C6H10N8O5 (No. 2) was studied in r2SCAN+rVV10, where its closest H–O contact distance equals 0.98 angstrom, its closest H–N contact distance equals 1.01 angstrom, its closest C–O contact distance equals 1.24 angstrom and its closest C–N contact distance equals 1.30 angstrom.
Na2ErPuO6 (sodium erbium plutonium oxide) (No. 148) was studied in r²SCAN, where its closest Pu–O contact distance equals 2.00 angstrom, its closest Er–O contact distance equals 2.22 angstrom and its closest Na–O contact distance equals 2.35 angstrom.
Within r2SCAN+rVV10, C10H10Br8N2Sn (No. 2) is found to have a closest N–H contact distance of 1.03 angstrom, a closest H–C contact distance of 1.08 angstrom, a closest N–C contact distance of 1.34 angstrom, a closest C–Br contact distance of 1.87 angstrom, a closest H–Br contact distance of 2.37 angstrom and a closest Sn–Br contact distance of 2.61 angstrom.
Fe2NiRh (I4/mmm) was studied in r²SCAN, where its closest Fe–Ni contact distance equals 2.56 angstrom and its closest Fe–Rh contact distance equals 2.56 angstrom.
AcRuO4Cl (C2/m) was studied in r²SCAN, where its closest Ru–O contact distance equals 1.73 angstrom, its closest Ac–O contact distance equals 2.54 angstrom and its closest Ac–Cl contact distance equals 2.94 angstrom.
YPd3 intermetallic (No. 139) was studied in r²SCAN, where its first-neighbor distance r(Pd–Pd) equals 2.89 angstrom and its closest Y–Pd contact distance equals 2.89 angstrom.
Ba2Pd4In3Bi intermetallic (No. 115) was studied in r²SCAN, where its closest Pd–In contact distance equals 2.72 angstrom, its closest Pd–Bi contact distance equals 2.80 angstrom and its closest Ba–Pd contact distance equals 3.52 angstrom.
BiZr3F15 (P-1) was studied in r²SCAN, where its closest Zr–F contact distance equals 1.99 angstrom and its closest Bi–F contact distance equals 2.28 angstrom.
SrBi15Ti12O48 (P1) was studied in r²SCAN, where its closest Ti–O contact distance equals 1.74 angstrom, its closest Bi–O contact distance equals 2.19 angstrom and its closest Sr–O contact distance equals 2.49 angstrom.
La2Mg4FeRh intermetallic (No. 38) was studied in r²SCAN, where its closest La–Rh contact distance equals 2.66 angstrom, its closest Mg–Rh contact distance equals 2.76 angstrom, its closest La–Fe contact distance equals 2.80 angstrom and its closest Mg–Fe contact distance equals 2.82 angstrom.
PuNbO6 (plutonium niobium oxide) (No. 148) was studied in r²SCAN, where its closest Nb–O contact distance equals 1.97 angstrom and its closest Pu–O contact distance equals 1.99 angstrom.
Zr6MnAg intermetallic (No. 139) was studied in r²SCAN, where its closest Zr–Ag contact distance equals 2.94 angstrom, its closest Zr–Mn contact distance equals 2.94 angstrom and its first-neighbor distance r(Zr–Zr) equals 3.10 angstrom.
rock-salt EuSe (Fm-3m) was studied in r2SCAN+rVV10, where its closest Eu–Se contact distance equals 3.04 angstrom.
CuAuF6 (copper gold fluoride) (No. 14) was studied in r2SCAN+U, where its closest Cu–F contact distance equals 1.85 angstrom and its closest Au–F contact distance equals 1.94 angstrom.
SrLa3Pd8 intermetallic (No. 156) was studied in r²SCAN, where its first-neighbor distance r(Pd–Pd) equals 2.76 angstrom, its closest La–Pd contact distance equals 3.20 angstrom and its closest Sr–Pd contact distance equals 3.24 angstrom.
Within r2SCAN+U, Li3BiMnO6 (lithium bismuth manganese oxide) (No. 5) is found to have a closest Mn–O contact distance of 1.90 angstrom, a closest Li–O contact distance of 1.95 angstrom and a closest Bi–O contact distance of 2.10 angstrom.
Li4HgCl6 (lithium mercury chloride) (No. 8) was studied in r2SCAN+rVV10, where its closest Li–Cl contact distance equals 2.43 angstrom and its closest Hg–Cl contact distance equals 2.54 angstrom.
Ba2YInO5 (Cmc21) was studied in r²SCAN, where its closest In–O contact distance equals 2.06 angstrom, its closest Y–O contact distance equals 2.24 angstrom and its closest Ba–O contact distance equals 2.58 angstrom.
ScCoNiP2 (I-4m2) was studied in r²SCAN, where its first-neighbor distance r(P–P) equals 2.21 angstrom, its closest Co–P contact distance equals 2.22 angstrom, its closest Ni–P contact distance equals 2.22 angstrom and its closest Sc–P contact distance equals 2.84 angstrom.
Li2NpBr6 (P-31m) was studied in r2SCAN+rVV10, where its closest Li–Br contact distance equals 2.74 angstrom and its closest Np–Br contact distance equals 2.77 angstrom.
bismuth selenide (Bi2Se3) (No. 167) was studied in r2SCAN+rVV10, where its closest Bi–Se contact distance equals 2.92 angstrom.
YMgSb (yttrium magnesium antimonide) (No. 139) was studied in r2SCAN+rVV10, where its closest Mg–Sb contact distance equals 3.04 angstrom and its closest Y–Sb contact distance equals 3.06 angstrom.
Y3Mg3PdPt2 (P-62m) was studied in r²SCAN, where its closest Mg–Pd contact distance equals 2.71 angstrom, its closest Mg–Pt contact distance equals 2.86 angstrom and its closest Y–Pt contact distance equals 3.00 angstrom.
Ru3Be17 intermetallic (No. 204) was studied in r²SCAN, where its first-neighbor distance r(Be–Be) equals 2.04 angstrom and its closest Ru–Be contact distance equals 2.38 angstrom.